According to r2SCAN, from the Fermi surface, NbS4Ti (C2/m) has a mean intraband plasma frequency of 3.49 eV.
According to r2SCAN, from the Fermi surface, YNi2 (Fd-3m) has a mean intraband plasma frequency of 2.97 eV.
According to r2SCAN, from the Fermi surface, Al12Cu12Mg5 (I-43m) has a mean intraband plasma frequency of 3.88 eV.
At the r2SCAN+D4, from the Fermi surface level, HfI (P4/nmm) shows a mean intraband plasma frequency of 1.65 eV.
According to r2SCAN, from the Fermi surface, Al2SiC (R3m) has a mean intraband plasma frequency of 6.30 eV.
According to r2SCAN, from the Fermi surface, SnTaS3 (Pnma) has a mean intraband plasma frequency of 2.19 eV.
At the r2SCAN, from the Fermi surface level, Cu3Mn (P4/mmm) shows a mean intraband plasma frequency of 5.14 eV.
At the r2SCAN+rVV10, from the Fermi surface level, AsO12Sb3Tl2 (P312) shows a mean intraband plasma frequency of 2.53 eV.